Computed values

r2SCAN gives Y4Ge2C (No. 64) an absorption of a small sphere in water (400 to 700 nm) of 15 μm²/μm³ and an absorption of a small sphere in water (700 to 1350 nm) of 4.9 μm²/μm³.